We ran r²SCAN + transition-state theory with a kT/h prefactor on a Si dangling bond back-bonded to three C atoms near the interface of SiO<sub>2</sub> on the polar (0001) and (000-1) faces of 4H-SiC (0.8 Å into the 4H-SiC from interface 1, the Si face, (0001), of 4H-SiC against SiO2, total charge 0, reaction: Si-Cl + H2O → Si-OH + HCl) (remark: one path at one site in one model; an end point may not be fully relaxed; the path dips below its end; not checked against measurements) and found that its log10 of the zero-point-corrected reverse rate per second (at 125 °C) is -11.2 and its log10 of the zero-point-corrected reverse rate per second (at 400 °C) is -1.1.